Calculated properties

According to DFT-PBEsol, NaMo2O4 (space group I41/amd, No. 141) (remark: doubtful: the average over energy may be far from the value at the Fermi level itself, and can even change the other way) has a DOS within ~0.4 eV of EF of 0.501 states/eV per atom.
According to DFT (LDA), Ga3Al3N4As2 (space group Pmm2, No. 25) has a DOS within ~0.4 eV of EF of 0.120 states/eV per atom.
According to DFT (LDA), SnSi7C4Ge4 (space group P3m1, No. 156) has a DOS within ~0.4 eV of EF of 0.262 states/eV per atom.
At the WC level, Ag2Cu7Sn2Sb (space group P3m1, No. 156) shows a DOS within ~0.4 eV of EF of 0.222 states/eV per atom.
According to DFT-PBE, ZrTa7Si8 (space group Amm2) has a DOS within ~0.4 eV of EF of 0.395 states/eV per atom.
At the DFT (r2SCAN) level, HfZrNb2O8 (space group Amm2, No. 38) ((001) biaxial strain, ε = -1%) (remark: doubtful: the average over energy may be far from the value at the Fermi level itself, and can even change the other way) shows a DOS within ~0.4 eV of EF of 0.577 states/eV per atom.
At the DFT-PBE level, MnFe2Pd4Pt5 (space group Pmm2, No. 25) (+2% axial strain along [010] at fixed cross-section) shows a DOS within ~0.4 eV of EF of 0.866 states/eV per atom, a spin polarization near the Fermi level of -22.44 % and a largest local spin magnetic moment μ_spin of 3.937 Bohr magnetons.
According to vdW-DF, NiPtAg2Au4 (space group P4/mmm, No. 123) has a DOS within ~0.4 eV of EF of 0.486 states/eV per atom.
At the WC level, HfTa4NbC6 (space group P3m1, No. 156) shows a DOS within ~0.4 eV of EF of 0.305 states/eV per atom.
At the DFT (LDA) level, silver selenide (Ag2Se) (space group Cmce, No. 64) shows a DOS within ~0.4 eV of EF of 0.114 states/eV per atom, a shear modulus (VRH average) of 12.26 GPa, a Hill-averaged Young's modulus of 35.05 GPa, a ΔE (vs. Cmcm phase) of -4.59 meV atom⁻¹, a ν (Hill average) of 0.429 and a longitudinal wave velocity of the polycrystalline aggregate of 3.377 km/s.
According to DFT (r2SCAN), RuCuAl4 (space group P21/m) (-1.5% uniaxial strain along [001]) has a DOS within ~0.4 eV of EF of 0.385 states/eV per atom.
According to DFT (LDA), Fe3Ir4Ni2Si3 (space group P-3m1, No. 164) (remark: doubtful: the average over energy may be far from the value at the Fermi level itself, and can even change the other way) has a DOS within ~0.4 eV of EF of 0.888 states/eV per atom.
At the DFT (r2SCAN) level, B5AlN3Sb3 (space group Pm, No. 6) shows a DOS within ~0.4 eV of EF of 0.237 states/eV per atom.
At the AM05 level, HfMoV2O8 (space group P2, No. 3) shows a DOS within ~0.4 eV of EF of 0.597 states/eV per atom, a spin polarization near the Fermi level of 76.21 % and a largest local spin magnetic moment μ_spin of 1.046 Bohr magnetons.
According to DFT-PBE, TaNb6C7 (space group R-3m, No. 166) (same cell size and shape as TaNb6N7) has a DOS within ~0.4 eV of EF of 0.353 states/eV per atom.
At the PBE+D3(BJ) level, V2Pt3SSe9 (space group P3m1) (+2.25% shear strain between [0001] and [1-100]) shows a DOS within ~0.4 eV of EF of 0.476 states/eV per atom, a spin polarization near the Fermi level of 63.72 %, a largest local spin magnetic moment μ_spin of 1.455 Bohr magnetons, an energy relative to the unstrained structure of 0.803 meV atom⁻¹ and a shearing stress of 0.566 GPa.